When osmium replacing germanium in argutite (GeO$_{2}$) (most stable geometry for each charge state) is calculated with DFT-HSE06 (remark: the spin is unsure; the supercell may bias an open shell's anisotropy; not checked against measurements), the E$_{f}$(strained) − E$_{f}$(unstrained) for q = +1 at E$_{F}$ = E$_{VBM}$, hydrostatic ΔV/V$_{0}$ = -1.5% is 123 meV, the E$_{f}$(strained) − E$_{f}$(unstrained) for q = +1 at E$_{F}$ = E$_{VBM}$, hydrostatic ΔV/V$_{0}$ = +1.5% is -116 meV, the strain-induced shift in formation energy under -2% in-plane biaxial strain on (001), q = +1, E$_{F}$ = E$_{VBM}$ is 157 meV, the strain-induced shift in formation energy under +2% in-plane biaxial strain on (001), q = +1, E$_{F}$ = E$_{VBM}$ is -130 meV, the change in defect formation energy at -1% strain under uniaxial stress along [100], charge state +1, Fermi level at the VBM is 12 meV and the change in defect formation energy at +1% strain under uniaxial stress along [100], charge state +1, Fermi level at the VBM is -27 meV. When an ordered monolayer of the alcohol C8H18O (R-OH → RO* + ½ H2, R = octyl) on Ir(111) (clean surface) is calculated with rev-vdW-DF2 (remark: not checked against measurements; a thicker slab probably binds a little more strongly; a small difference, which magnifies errors), the energy change per molecule added on taking the packing density from 3.93 to 4.49 per nm² (negative if energy is released) is -0.1 eV and the energy change per molecule added on taking the packing density from 4.49 to 5.24 per nm² (negative if energy is released) is -0.6 eV.